First-principles data

When Ag2GeS3 (Cmc2_1, no. 36) is calculated with PBEsol, with the gap widened to HSE06's, the high-frequency dielectric constant with the band gap corrected to the HSE06 value is 6.8 and the static dielectric constant ε0 with a scissor correction to the HSE06 gap is 10.3.